According to r²SCAN+rVV10, the reaction Sn-O + HCl → Sn-Cl + H-O of one molecule with one Sn-O bond in amorphous SnO$_2$ network (post-reaction configuration for one typical 2.07 Å bond, original first shell of the attacked Sn: 5 O, of the leaving O: 3 Sn at 113° and 128° to the bond) (remark: a learned potential made the glass; other bonds change too; the molecule falls apart with no barrier; the attacked bond doesn't fully break) has a distance from the attacked Sn to the leaving O of 2.05 Å, a distance from the attacked Sn to the molecule's Cl of 2.35 Å, a distance from the molecule's Cl to the transferred H of 3.49 Å and a distance from the leaving O to the transferred H of 1.03 Å.

At the r²SCAN+rVV10 level, the reaction Sn-O + H2O → Sn-OH + H-O of one molecule with one Sn-O bond in amorphous ZnSnO$_3$ network (at one 2.02 Å bond picked for a low transition state, with the attacked Sn bonded to 5 O, and the leaving O to 1 Zn and 2 Sn at angles of 117° and 141° to the bond, at the transition state) (remark: a learned potential made the glass; other bonds change too) shows a distance from the attacked Sn to the leaving O of 2.71 Å, a distance from the attacked Sn to the molecule's O of 3.17 Å, a distance from the molecule's O to the transferred H of 1.05 Å and a distance from the leaving O to the transferred H of 1.38 Å.